DFT results

solid Cr(py)(CO)3, P21/c phase, molecular solid, 4 formula units in each primitive cell by rev-vdW-DF2 -> mean Cr-C bond length 2.066 Å, mean Cr-N bond length 2.200 Å, shortest intermolecular N-H contact 2.35 Å, shortest intermolecular O-H contact 2.49 Å, shortest intermolecular N-C contact 3.25 Å, shortest intermolecular Cr-C contact 4.21 Å